crystal	symmetry	theory	states at the Fermi level per eV per atom of its element (Ti 3d)	states at the Fermi level per eV per atom of its element (Mn 3d)	states at the Fermi level per eV per atom of its element (Pt 5d)
Mn2 Pt3 Ti1	Cmmm	DFT (r2SCAN)	1.12	0.26	0.21